[ωB97M-V//r²SCAN+rVV10] dimer-reconstructed Si(100)-(2×1) surface with each dimer atom capped by one H, etch step (*Si)2(*SiH)SiH + HF(g) + H2O(g) → (*Si)2(*SiH)SiF + H2(g) + H2O(g) (HF replacing H, with H2O as the proton's relay), 1.18 nm² cell (remark: r2SCAN+rVV10 missed its lab check on barriers): Ea from the adsorbed state = 1.37 eV, saddle-point energy relative to the separated reactants = 0.65 eV, backward barrier from the adsorbed product state = 2.03 eV, Ea,overall (largest rise from any state to a later one, incl. desorption) = 1.37 eV
[rev-vdW-DF2//r²SCAN+rVV10] hydroxylated α-cristobalite SiO2(101) (4.9 OH/nm², single silanols), etch step (*O)3Si(OCH3) + HCl(g) → (*O)3SiCl + CH3OH(g) (HCl replacing OCH3), 1.63 nm² cell (remark: r2SCAN+rVV10 missed its lab check on barriers): Ea (from the adsorbed state) = 1.17 eV, saddle-point energy relative to the separated-reactant asymptote = 0.72 eV, backward barrier from the surface-bound products = 0.77 eV